Computed values

Rb3BiO4 in R3c, #161 / AMSET (on r²SCAN's bands) / μn (photodiode): 7.3 cm²/Vs / μh (photodiode): 0.0 cm²/Vs